[r²SCAN+rVV10] CsCuO2 [#63]: energy of formation = -1.2 eV/atom
[r²SCAN] ThGeH [#63]: energy of formation = -0.7 eV/atom
[r²SCAN] Pd2AuH2 [#44]: energy of formation = 0.0 eV/atom
[r²SCAN] LiMg2AlS4 [#156]: energy of formation = -1.5 eV/atom
[r²SCAN] ThPd2Tl [Fm-3m]: energy of formation = -0.6 eV/atom
[optB86b-vdW] AgNbI2Cl6 [#2], without spin polarization: energy of formation = -1.0 eV/atom
[HSE06+D3] Cs3Bi2Br9 [#164]: energy of formation = -1.4 eV/atom
[r²SCAN+rVV10] YBiTa2O8 [#3]: energy of formation = -3.0 eV/atom
[r²SCAN+rVV10] CuP4S3Br [P-1]: energy of formation = -0.3 eV/atom
[r²SCAN] CaBN [#62]: energy of formation = -0.8 eV/atom
[r²SCAN] Lu(BF4)F2 [#82]: energy of formation = -3.7 eV/atom
[r²SCAN+rVV10] SrNiPdAs2 [#139]: energy of formation = -0.8 eV/atom
[r²SCAN+U+rVV10] SrMnBr6 [#148]: energy of formation = -1.2 eV/atom
[r²SCAN] TaNb2Ge [#131]: energy of formation = -0.3 eV/atom
[r²SCAN] Li2MgF4 [P4122]: energy of formation = -3.4 eV/atom
[r²SCAN+rVV10] CsBi3Se5 [Pnma]: energy of formation = -0.7 eV/atom
[r²SCAN] Pr2O2Te [#139]: energy of formation = -3.2 eV/atom
[r²SCAN+rVV10] Mg3TiO2N2 [#42]: energy of formation = -2.2 eV/atom
[r²SCAN] Ba2SnNbO6 [#225]: energy of formation = -2.7 eV/atom
[r²SCAN+rVV10] Na2ZnBr4 [#121]: energy of formation = -1.4 eV/atom
[r²SCAN+rVV10] Na2AgNbSe4 [C2]: energy of formation = -0.9 eV/atom
[r²SCAN] Cs2Cr2O7 [#8]: energy of formation = -2.0 eV/atom; vs measured: Cs2Cr2O7 (phase not stated): formation enthalpy -499.24 kcal/mol (298 K)
[r²SCAN] Mo3O9·H2O [#8]: energy of formation = -1.8 eV/atom
[r²SCAN+rVV10] K2NiP [P-6m2]: energy of formation = -0.3 eV/atom
[r²SCAN] ZrMoGe [#62]: energy of formation = -0.7 eV/atom
[r²SCAN] Zr2NbIn [#123]: energy of formation = -0.2 eV/atom
[r²SCAN+rVV10] CsSbF6 [#148]: energy of formation = -2.8 eV/atom
[r²SCAN] WC-type OsB: energy of formation = -0.3 eV/atom
[r²SCAN] cubic Ti2C: energy of formation = -0.7 eV/atom
[vdW-DF3-opt2] Li(NH3)NO3 [#1]: energy of formation = -0.8 eV/atom
[r²SCAN+rVV10] K2GaAlTe4 [I-42m]: energy of formation = -0.8 eV/atom
[r²SCAN] Pb(SCN)Cl [P-1]: energy of formation = -0.4 eV/atom